{"compound": "wurtzite AlN with Sr on 25% of the cation sites and Zr on 25% of the cation sites", "system": "stress-free, one quasi-random Al24Sr12Zr12N48 cell, lowest unconstrained path found for polarization reversal in 48 formula units", "method": "HSE06 on r2SCAN+rVV10 geometries", "remark": "not checked against measurements; the path passes a structure below both polar states", "switching barrier [meV per formula unit]": 11.6}
{"compound": "polar orthorhombic (Pca21) Hf0.5Zr0.5O2 with Ce on 12.5% of the cation sites", "system": "(001) film at 0% biaxial strain, one quasi-random Hf14Zr14Ce4O64 cell, uniform polarization reversal through the tetragonal structure", "method": "r2SCAN+rVV10", "remark": "not checked against measurements", "switching barrier [meV per formula unit]": 42.3, "energy of the reversed state relative to the start, with the dopants left in place [meV per formula unit]": 3.5, "spontaneous polarization (half the charge switched along c) [μC/cm²]": 48.2}
{"compound": "wurtzite AlN with Si on 6.25% of the cation sites and compensating vacancies on 2.08% of the cation sites", "system": "(0001) film at +3% biaxial strain, one quasi-random Al44Si3N48 cell, uniform polarization reversal through the layered hexagonal structure", "method": "GGA-PBEsol", "remark": "not checked against measurements", "switching barrier [meV per formula unit]": 176.2, "energy of the reversed state relative to the start, with the dopants left in place [meV per formula unit]": -0.3, "spontaneous polarization (half the charge switched along c) [μC/cm²]": 120.8}
{"compound": "Zn0.67Mg0.33O:S (wurtzite, 2.08% of anion sites substituted)", "system": "stress-free, one Zn32Mg16O47S SQS, homogeneous ferroelectric reversal along the path through the layered-hexagonal nonpolar reference", "method": "r²SCAN", "remark": "not checked against measurements", "switching barrier [meV per formula unit]": 71.1, "energy of the reversed state relative to the start, with the dopants left in place [meV per formula unit]": 7.5, "spontaneous polarization (half the charge switched along c) [μC/cm²]": 81.0}
{"compound": "calcium- and silicon-codoped wurtzite AlN, with 16.7% and 16.7% of cation sites occupied, respectively", "system": "(0001) epitaxial film, +1% biaxial strain, alloy modeled by one Al32Ca8Si8N48 SQS, polarization reversal of 48 formula units along the lowest path found without constraints", "method": "r2SCAN+rVV10", "remark": "not checked against measurements", "switching barrier [meV per formula unit]": 67.2}
{"compound": "polar orthorhombic HfO2 (S.G. 29, Pca21), 3.12% O site vacancies, uncompensated", "system": "(111) film at 0% biaxial strain, Hf32O62 cell, lowest unconstrained path found for polarization reversal in 32 formula units", "method": "r²SCAN", "remark": "not checked against measurements; a path that begins at a vacancy wasn't tried", "switching barrier [meV per formula unit]": 53.8}
{"compound": "Gd-substituted polar orthorhombic Hf0.5Zr0.5O2 with Gd on 12.5% of cation sites and 3.12% of the O sites vacant to compensate it", "system": "ε = 0% (biaxial), (001) film, Hf14Zr14Gd4O62 SQS supercell, uniform P reversal, oxygen moving across the cation planes via a Pbcm structure", "method": "HSE06 on r2SCAN+rVV10 geometries", "remark": "not checked against measurements", "switching barrier [meV per formula unit]": 190.2}
{"compound": "Pca2₁ Hf0.5Zr0.5O2 with Ca on 3.12% and Ta on 6.25% of the cation sites", "system": "zero stress, single Zr15Hf14Ta2CaO64 SQS, lowest-energy unconstrained switching path found, 32 f.u. reversed", "method": "r²SCAN", "remark": "not checked against measurements", "switching barrier [meV per formula unit]": 55.4}
{"compound": "Ba-substituted polar orthorhombic ZrO2 with Ba on 6.25% of cation sites and 3.12% of the O sites vacant to compensate it", "system": "(111) epitaxial film, -2% biaxial strain, alloy modeled by one Zr30Ba2O62 SQS, polarization reversal of 32 formula units along the lowest path found without constraints", "method": "HSE06 on r2SCAN+rVV10 geometries", "remark": "not checked against measurements; the path passes a structure below both polar states", "switching barrier [meV per formula unit]": 24.8}
{"compound": "Mg-substituted polar orthorhombic HfO2 with Mg on 6.25% of cation sites and 3.12% of the O sites vacant to compensate it", "system": "(111) epitaxial film, +2% biaxial strain, alloy modeled by one Hf30Mg2O62 SQS, polarization reversal of 32 formula units along the lowest path found without constraints", "method": "r2SCAN+rVV10", "remark": "not checked against measurements", "switching barrier [meV per formula unit]": 23.7}
{"compound": "Sr-substituted polar orthorhombic HfO2 with Sr on 6.25% of cation sites and 3.12% of the O sites vacant to compensate it", "system": "film orientation (001), biaxial strain -2%, one Hf30Sr2O62 SQS, switching path: uniform, via tetragonal", "method": "GGA-PBEsol", "remark": "not checked against measurements; the tetragonal structure is distorted", "switching barrier [meV per formula unit]": 70.0, "energy of the reversed state relative to the start, with the dopants left in place [meV per formula unit]": 69.0, "spontaneous polarization (half the charge switched along c) [μC/cm²]": 45.9}
{"compound": "polar orthorhombic (Pca21) ZrO2 with Y on 6.25% of the cation sites and H on 3.12% of the anion sites", "system": "zero stress, single Zr30Y2O62H2 SQS, lowest-energy unconstrained switching path found, 32 f.u. reversed", "method": "DFT-LDA", "remark": "not checked against measurements; its saddle is one of uniform reversal", "switching barrier [meV per formula unit]": 33.6}